First-principles data

La₅NO₂SeS₃ (Cm, monoclinic)
functional: r²SCAN
formation energy per atom: -2.82 eV atom⁻¹

LaFeSi₃ (I4mm, tetragonal)
functional: PET-OMat-S (machine-learned potential)
K_0: 110 GPa

MgTi₂Nb(110) slab (P4/mmm, tetragonal), 9.3 Å thick film
functional: r2SCAN+SOC
surface energy per unit area: 1.80 J/m2

Ca₃UO₆ (R3̄, rhombohedral), neutral H interstitial (Hᵢ), supercell size: 40 atoms
functional: CAM-B3LYP
theoretical HOMO-LUMO gap: 5.303 eV
net spin magnetisation per cell: 1 μB
maximum atom-resolved spin moment: 1.059 μB

Pt₄Ag (C2/m, monoclinic)
functional: r2SCAN+rVV10
remark: doubtful: it includes the strain energy of another functional's geometry
formation energy per atom: 0.01 eV atom⁻¹

MgAsP (Pna2₁, orthorhombic)
functional: HSE
energy of mixing ΔE_mix (reference states: MgP₂ and MgAs₂, both in space group Pna21): 22.64 meV per atom

Mo₄Cr₃ (P6/mmm, hexagonal), neutral Mo vacancy (VMo) (15-fold site), supercell size: 28 atoms
functional: GGA-PBEsol
density of electronic states g(E) within roughly 0.4 eV on either side of the Fermi level: 0.962 states/eV per atom

NbCoP (P6̄2m, hexagonal)
functional: PET-OMat-S (machine-learned potential)
elastic modulus C44: 120.9 GPa
Voigt-Reuss-Hill Poisson ratio ν_VRH: 0.288
v_L (polycrystal): 6.645 km s⁻¹
transverse sound velocity v_t of the polycrystalline aggregate: 3.626 km s⁻¹
Debye characteristic temperature from elastic data: 512.0 K

Cs₃ClBr₂ (P3̄m1, trigonal)
functional: HISS
theoretical minimum direct band gap: 6.051 eV

Zr₂CuSi₄ (Cmcm, orthorhombic), Hf incorporated on the Zr sublattice (HfZr) (10-fold site), doped with 12.5% hafnium
functional: MS-B86bl
density of electronic states g(E) within roughly 0.4 eV on either side of the Fermi level: 0.254 states/eV per atom

Nb₈Fe(010) slab (Fmmm, orthorhombic), 4.8 Å thick film
functional: HSE
density of electronic states g(E) within roughly 0.2 eV on either side of the Fermi level: 0.696 states/eV per atom

ZrGeO4 (I41/a), Pd substituting for Ge, 1 in 4
functional: LDA
theoretical HOMO-LUMO gap: 1.328 eV

rock-salt ScS (Fm-3m), Li substituting for Sc, 25% Li
functional: HSE12s
density of electronic states g(E) within roughly 0.4 eV on either side of the Fermi level: 0.211 states/eV per atom

K2NaLiTe2 (P-4m2), neutral Li vacancy, 48-atom cell, from the pure elements
functional: PET-MAD-S 1.6 (machine-learned potential)
ΔE_f: 1.96 eV

LiFeW2O8 (C2/c), Ni substituting for Fe, 1 in 4
functional: GGA-PBEsol
remark: not the ground state
maximum atom-resolved spin moment: 3.787 μB

TiTa₄Mn₅(110) slab (P4/mmm, tetragonal), 4.3 Å thick film
functional: r²SCAN
remark: doubtful
surface energy per unit area: 2.57 J/m2

BiSb3SeTe5, neutral Te vacancy (site 2 of 5) in a sheet, 20-atom cell, from the pure elements
functional: LDA
remark: doubtful: it includes the strain energy of another functional's geometry
ΔE_f: 1.92 eV

MnPt3 (P63/mmc), Cr substituting for Mn, 16.7% Cr
functional: r²SCAN
remark: doubtful: the cell isn't fully relaxed
density of electronic states g(E) within roughly 0.4 eV on either side of the Fermi level: 0.873 states/eV per atom
degree of spin polarisation around E_F: 20.63 %
net spin magnetisation per cell: 27.28 μB
maximum atom-resolved spin moment: 4.091 μB

CdZnS₂(010) slab (Cm, monoclinic), 7.9 Å thick film
functional: HSE
surface energy per unit area: 0.40 J/m2

Co5Ga3 (Cmmm), neutral Ga vacancy (14-fold site), 32-atom cell, Co-rich
functional: MACE-MPA-0 (machine-learned potential)
ΔE_f: 1.86 eV

In₂TeSe, sheet
functional: TM
remark: doubtful
ionisation energy: 5.77 eV

cubic Rb3Bi (Fm-3m)
functional: HISS+SOC
theoretical minimum direct band gap: 0.328 eV

Mg4Zn4S5Se3 (P3m1), P substituting for Se (site 3 of 3), 1 in 9
functional: r2SCAN+rVV10
net spin magnetisation per cell: 1 μB
maximum atom-resolved spin moment: 0.428 μB

RaO (P63/mmc), (11-20) surface, 11.6 Å film
functional: GGA-PBEsol
E_vac − E_CBM: 0.98 eV